Simulation summary

crystal & space group & case & theory & remark & result \\
\hline
Cs2LiRhF6 & Fm-3m & - & SG4 & - & lowest zone-center optical phonon frequency (negative if imaginary) -92.98 cm⁻¹; relative permittivity ε_r (electronic contribution, averaged over directions) 2.715; directionally averaged long-wavelength refractive index 1.648; optical anisotropy Δn (n_e − n_o) 0.000 \\
BaMg2Pd & Cmcm & - & r2SCAN & - & volume per atom 27.3 Å3/atom \\
In2CuAg2 & I4/mmm & - & LAK & - & calculated band gap 0.00 eV \\
Ru2Ir3Cr & Amm2 & -1.5% axial strain along [010] at fixed cross-section & vdW-DF-cx & - & calculated band gap 0.00 eV \\
PbCa2Cl6 & P-31m & P-31m configuration, 33% heteroatomic pairs & r2SCAN & doubtful: it includes the strain energy of another functional's geometry & E_form -2.24 eV/atom \\
Co2Mn & Fd-3m & - & r2SCAN & - & calculated band gap 0.00 eV \\
Co4WNb5 & P4/mmm & uniaxially strained by +1.5% along [001] & PET-OMat-S (machine-learned potential) & doubtful: it relaxed to a cell whose proportions differ from the given one's by over 8% & elastic strain energy 1.063 meV per atom; uniaxial stress (tension positive) 1.513 GPa \\
8H-zinc sulfide & - & (11-20)-plane biaxial strain: +2.4%, cell clamped out of plane & MACE-MPA-0 (machine-learned potential) & - & elastic strain energy 11.19 meV per atom; average in-plane normal stress (+ tensile, − compressive) 3.504 GPa \\